Computed values

PBEsol on r2SCAN+rVV10 geometries gives perovskite-phase BaZrO3 with 1 lanthanum and 1 lithium co-substituted for barium in every 8 formula units (lowest in energy of the configurations tested, no applied stress, space group Pm, referred to pseudocubic axes a ≤ b ≤ c) (remark: this method missed its lab check) an optical dielectric constant along the a axis of 4.90, a high-frequency relative permittivity ε_∞ in the b direction of 4.89 and an ε_∞ along c of 4.86.